{"formula": "tetragonal ordered Cd0.4Hg0.4Zn0.2Te", "sg": "No. 119", "xc": "Stillinger-Weber (force field)", "incompressibility [GPa]": 44}
{"formula": "trigonal BiGaCsH", "sg": "No. 156", "xc": "DFT (r2SCAN)", "incompressibility [GPa]": 23}
{"formula": "trigonal ordered Cs0.5Rb0.5ZnP", "sg": "No. 164", "xc": "PET-OMAD-S (machine-learned potential)", "incompressibility [GPa]": 38}
{"formula": "Mg2ZnBN3", "sg": "P63/mmc", "xc": "DFT (PBEsol)", "incompressibility [GPa]": 116}
{"formula": "orthorhombic In4ZnCa", "sg": "No. 63", "xc": "DFT (PBEsol)", "incompressibility [GPa]": 47}
{"formula": "orthorhombic MoVB2", "sg": "No. 26", "xc": "hybrid DFT (HSE06)", "incompressibility [GPa]": 323}
{"formula": "Ba2TmCu3O6", "sg": "P4/mmm", "xc": "SevenNet-l3i5 (machine-learned potential)", "incompressibility [GPa]": 90}
{"formula": "MgHg2ZnS4", "sg": "P3m1", "xc": "PET-MAD-S 1.6 (machine-learned potential)", "incompressibility [GPa]": 59}
{"formula": "tetragonal Ag5Hf", "sg": "No. 123", "xc": "SevenNet-0 (machine-learned potential)", "incompressibility [GPa]": 90}
{"formula": "tetragonal Cr4W3V", "sg": "No. 123", "xc": "SevenNet-l3i5 (machine-learned potential)", "incompressibility [GPa]": 293}
{"formula": "rhombohedral Ti3Hf4CN6", "sg": "No. 160", "xc": "PET-OMAD-S (machine-learned potential)", "incompressibility [GPa]": 254}
{"formula": "YMn3Al4O12", "sg": "Im-3", "xc": "DFT (r2SCAN)", "remark": "not the ground state", "incompressibility [GPa]": 232}
{"formula": "monoclinic ordered Hf0.5Ti0.5Ge2", "sg": "No. 12", "xc": "PET-OMat-S (machine-learned potential)", "incompressibility [GPa]": 104}
{"formula": "monoclinic ordered CaAlSi0.5Ge0.5O4F", "sg": "No. 5", "xc": "hybrid DFT (HSE06)", "incompressibility [GPa]": 129}
{"formula": "InGaAl3P5", "sg": "Imm2", "xc": "DFT (PBEsol)", "incompressibility [GPa]": 82}
{"formula": "tetragonal Bi4Y5Te", "sg": "No. 87", "xc": "DFT (PBEsol)", "incompressibility [GPa]": 61}
{"formula": "Sr3Zn3Ga", "sg": "P-1", "xc": "DFT (PBEsol)", "incompressibility [GPa]": 34}
{"formula": "ZrICl", "sg": "Cm", "xc": "PET-OMat-S+D3(BJ) (machine-learned potential)", "incompressibility [GPa]": 28}
{"formula": "rhombohedral RuKO3", "sg": "No. 166", "xc": "DFT (PBEsol)", "incompressibility [GPa]": 71}
{"formula": "triclinic NiCoMo4W4", "sg": "No. 1", "xc": "EAM (force field)", "incompressibility [GPa]": 239}
{"formula": "orthorhombic Sn2ScGe", "sg": "No. 63", "xc": "PET-MAD-S 1.6 (machine-learned potential)", "incompressibility [GPa]": 61}
{"formula": "orthorhombic Bi2ZnSrCa", "sg": "No. 36", "xc": "PET-OMat-S+D3(BJ) (machine-learned potential)", "incompressibility [GPa]": 34}
{"formula": "hexagonal LiBC", "sg": "No. 187", "xc": "PET-OMAD-S (machine-learned potential)", "incompressibility [GPa]": 149}
{"formula": "monoclinic Mn2PbBr6", "sg": "No. 12", "xc": "rVV10", "incompressibility [GPa]": 21}